First-principles data

Formula & Case & Functional & r$_{min}$(Cl–Li), charge state q = +1 [Å] & Cl off-site displacement, q = +1 [Å] & r$_{min}$(Cl–Li), charge state q = 0 [Å] & Cl off-site displacement, q = 0 [Å] \\
\hline
ferroelectric lithium niobate & Cl atom occupying an O lattice site & HSE & 2.20 & 0.33 & 2.20 & 0.34 \\